Simulation summary

## the aqueous cleavage of the Si-N bond of Si(NH2)2F-NH2 (a cluster model of silicon nitride) by acid hydrolysis with H3O⁺, 3 further explicit waters, etchant at 1 mol/L, associative path
DLPNO-CCSD(T)/CBS//B3LYP-D4 plus ωB97M-V/SMD solvation results
remark: this method missed its lab check; the vibrations don't confirm a saddle
Gibbs energy of the fourth transition state relative to the separated reactants (Si-O forms, 25 °C): -40.3 kJ/mol

## Si–N bond cleavage by aqueous OH⁻ in the silicon nitride cluster model Si(OH)$_{3}$-NH$_{2}$, 4 additional explicit water molecules, 1 M etchant, associative mechanism
ωB97M-V/C-PCM//B3LYP-D4 results
remark: this method missed its lab check
Gibbs energy of the fourth transition state relative to the separated reactants (Si-N breaks, 25 °C): -2.2 kJ/mol
Gibbs energy of the product complex relative to the separated reactants (25 °C): -51.2 kJ/mol

## aqueous SiF$_{3}$-OSi(OH)$_{3}$ + H$_{2}$F$_{3}$⁻ reaction (Si–O cleavage, SiO$_{2}$ cluster model), 3 additional explicit water molecules, 1 M etchant, associative mechanism
ωB97M-V/C-PCM//B3LYP-D4 results
remark: this method missed its lab check
Gibbs energy of the fourth transition state relative to the separated reactants (Si-O breaks and H transfer, 25 °C): -16.5 kJ/mol
Gibbs energy of the product complex relative to the separated reactants (25 °C): -45.5 kJ/mol

## Hf-O cleavage reaction in the wet etch of Hf silicate by aqueous HF$_{2}$⁻ (model cluster Hf(OH)$_{3}$-OSi(OH)$_{3}$), 3 additional explicit waters, etchant concentration 1 mol/L, via initial coordination of the entering group to the metal
ωB97M-V/SMD//B3LYP-D4 results
remark: this method missed its lab check; no saddle was found, so a constrained structure stands in for it; includes the metal's uptake of water; the metal may hold too few waters; forms with a further bridge, which can be much lower, were left out
Gibbs energy of the fourth transition state relative to the separated reactants (Hf-O breaks, 25 °C): -60.0 kJ/mol

## SiF$_{3}$-OB(OH)$_{2}$ + HF$_{2}$⁻ reaction in water (Si–O cleavage, borosilicate glass cluster model), 3 additional explicit water molecules, 1 M etchant, associative mechanism
ωB97M-V/C-PCM//B3LYP-D4 results
remark: this method missed its lab check
Gibbs energy of the fourth transition state relative to the separated reactants (Si-O breaks and H transfer, 25 °C): -8.6 kJ/mol
Gibbs energy of the product complex relative to the separated reactants (25 °C): -58.9 kJ/mol

## Mo–O scission by 2 HF(aq) in the MoO$_{2}$(OH)-OMoO$_{2}$OH cluster representing MoO$_{3}$, with 3 extra waters treated explicitly, 1 mol L⁻¹ preassembled etchant, metal first coordinates the incoming group
ωB97M-V/SMD//B3LYP-D4 results
remark: this method missed its lab check; in ωB97M-V/SMD it lies below a neighboring minimum, so is no barrier from that side; includes the metal's uptake of water; the metal may hold too few waters; forms with a further bridge, which can be much lower, were left out
Gibbs energy of the fourth transition state relative to the separated reactants (Mo-O breaks, 25 °C): 1.3 kJ/mol

## the aqueous cleavage of the Si-Sn bond of SiF3-SnH3 (a cluster model of SiGeSn) by HF2⁻, 3 further explicit waters, etchant at 1 mol/L, associative path
ωB97M-V/C-PCM//B3LYP-D4 results
remark: this method missed its lab check
Gibbs energy of the fourth transition state relative to the separated reactants (H transfer, 25 °C): -32.1 kJ/mol
Gibbs energy of the product complex relative to the separated reactants (25 °C): -133.0 kJ/mol

## aqueous-phase silicon–nitrogen bond scission by HF in silicon oxynitride modeled as the Si(OSiH$_{3}$)(NH$_{2}$)$_{2}$-NHSiH$_{3}$ cluster, 3 additional explicit water molecules, 1 M etchant, associative mechanism
r2SCAN-D4/SMD//B3LYP-D4 results
remark: this method missed its lab check
Gibbs energy of the fourth transition state relative to the separated reactants (H transfer, 25 °C): -28.7 kJ/mol
Gibbs energy of the fourth intermediate relative to the separated reactants (adduct, 25 °C): -28.3 kJ/mol
Gibbs energy of the fifth transition state relative to the separated reactants (Si-N breaks, 25 °C): -22.2 kJ/mol
Gibbs energy of the product complex relative to the separated reactants (25 °C): -99.4 kJ/mol

## reaction in water in which H$_{2}$O$_{2}$, acting with HF, oxidizes the Ge–Si bond of Ge(SiH$_{3}$)(OH)$_{2}$-SiH$_{3}$ (a molecular model of SiGe), microsolvated by 3 additional waters, 1 M etchant with its components preassociated, oxidation via a stepwise route
LC-ωPBE-D3(BJ)/SMD//B3LYP-D4 results
remark: this method missed its lab check; no saddle was found, so a constrained structure stands in for it
Gibbs energy of the fourth transition state relative to the separated reactants (Si-O forms, 25 °C): 49.1 kJ/mol

## F⁻-induced Si–N bond scission in Si(NH$_{2}$)(OH)$_{2}$-NH$_{2}$ (a cluster representing silicon nitride) in water, 3 additional explicit water molecules, 1 M etchant, associative mechanism
ωB97M-V/C-PCM//B3LYP-D4 results
remark: this method missed its lab check
Gibbs energy of the fourth transition state relative to the separated reactants (Si-N breaks, 25 °C): 31.6 kJ/mol
Gibbs energy of the product complex relative to the separated reactants (25 °C): -11.8 kJ/mol

## aqueous cleavage of the Si-O bond of SiF3-OSO2OH (a cluster model of SiO2 in sulfuric acid) by water (helped by H3PO4), 3 additional explicit water molecules, 1 M etchant, associative mechanism
ωB97M-V/C-PCM//B3LYP-D4 results
remark: this method missed its lab check
Gibbs energy of the fourth transition state relative to the separated reactants (Si-O breaks, 25 °C): -19.0 kJ/mol
Gibbs energy of the product complex relative to the separated reactants (25 °C): -21.8 kJ/mol

## the aqueous cleavage of the Si-N bond of Si(NH2)2(OH)-N(SiH3)2 (a cluster model of silicon nitride) by HF2⁻, 3 further explicit waters, etchant at 1 mol/L, associative path
ωB97M-V/SMD//B3LYP-D4 results
remark: this method missed its lab check
Gibbs energy of the fourth transition state relative to the separated reactants (Si-N breaks, 25 °C): 39.2 kJ/mol
Gibbs energy of the product complex relative to the separated reactants (25 °C): -51.2 kJ/mol